DFT results

In2NP (P3m1), substitutional Sn on the P site (SnP) (site 3 of 4), x_Sn = 25% | r2SCAN meta-GGA | lattice constant a 3.836 Å | lattice constant c 26.41 Å | mean distance from the doped site to its 4 nearest neighbours 2.857 Å | change in volume per atom 3.402 %
La4Sb3O4 (C2), neutral Sb vacancy (8-fold site), 33-atom cell | r2SCAN meta-GGA (remark: doubtful: the average over energy may be far from the value at the Fermi level itself, and can even change the other way) | density of states within about 0.4 eV of the Fermi level 0.142 states/eV per atom
Zn3Al (I4/mmm) | HSE06 hybrid DFT | density of states within about 0.4 eV of the Fermi level 0.289 states/eV per atom
Ti2MnFeRh2Al2 (P-4m2), neutral antisite Mn on the Ti sublattice (MnTi), 32-atom host supercell | DFT (PBEsol) | mean outward shift of the defect site's first shell of neighbours -0.038 Å | largest shift of a host atom 0.079 Å
Al6P2As3Sb (Pmm2), neutral F at an interstitial site (F_i), 24-atom cell, chemical potentials of the pure elements | SevenNet-0 (machine-learned potential) | defect formation energy -2.64 eV
ordered Mg0.25Zn0.75O (C2/m) | rigid-ion Morse (force field) | volume 12.3 Å³ per atom
ordered Sr0.25Ca0.75O3 (C2) | HSE06 hybrid DFT | energy of formation -1.44 eV per atom
Cd3S2Te (Fdd2), (0 1 0) face, film 12.8 angstroms in thickness | HSE06 hybrid DFT | ionization potential 6.21 eV
MgYPd4Sn2 (C2/m) | BEEF-vdW | density of states within about 0.4 eV of the Fermi level 0.438 states/eV per atom
DyTiGe, (001) film, about 8 Å thick, with Lu for the outermost Dy | HSE06 hybrid DFT | computed band gap 0.00 eV
Pb2Sn4S3Se3 (P-3m1) | r2SCAN meta-GGA | lattice constant a 4.217 Å | lattice constant c 20.68 Å | density 6.374 g/cm³ | mean distance to the nearest neighbour 2.953 Å | shortest distance between two atoms 2.922 Å
La6NSe3S2 (C2/m), (0 1 0) face, film 6.1 angstroms in thickness | r2SCAN meta-GGA | work function 2.68 eV